Computed values

compound & space group & theory & volume [Å³ per atom] \\
\hline
CuCoCrO4 & P4122 & r²SCAN+U & 10.2 \\
Ra3NpO6 & C2/m & r2SCAN meta-GGA & 19.6 \\